Computed values

We ran MS2 on Si-site P (next to 1 Ge and 3 Si) in ordered Ge$_{0.25}$Si$_{0.75}$ (space group P3m1) (1 in 27) (remark: doubtful: it includes the strain energy of another functional's geometry) and found that its substitutional energy is 0.41 eV. When a sheet of BN (space group P-6m2) (2 layers) is calculated with DFT-LDA, the cleavage energy E$_{cl}$ is 0.16 J m⁻². We ran DFT (PBE) on AlScGa$_{4}$In$_{2}$O$_{12}$ (space group P1) (remark: doubtful: it includes the strain energy of another functional's geometry) and found that its formation energy referenced to the Cm phases of InGa$_{2}$AlO$_{6}$ and InGa$_{2}$ScO$_{6}$ is 1.872 meV/atom. When zinc-blende MgSe (110) (10.5 Å film) is calculated with DFT (PBEsol), the CBM depth below vacuum is 3.53 eV. We ran DFT-LDA on Ta2AgCu3 (space group P3m1) and found that its electronic density of states near the Fermi level (within about 0.4 eV) is 0.576 states/eV per atom. When ordered Al$_{0.5}$Ga$_{0.5}$N (100) (space group P$\bar{4}$m2) (11.0 Å film) is calculated with r2SCAN meta-GGA, the surface energy σ is 2.26 J m⁻². We ran DFT (PBE) on ordered Na$_{0.125}$Li$_{0.875}$F (space group Fm$\bar{3}$m) (remark: doubtful: it includes the strain energy of another functional's geometry) and found that its formation energy per atom is -2.89 eV atom⁻¹. We ran DFT (PBE) on a thin (001)-oriented layer of TiSi (about 10 Å thick, with Cu for the outermost Si) and found that its electronic density of states near the Fermi level (within about 0.2 eV) is 0.874 states/eV per atom, its spin polarization around the Fermi energy is 10.70 % and its maximum spin magnetic moment on a single atom is 0.310 μ_B.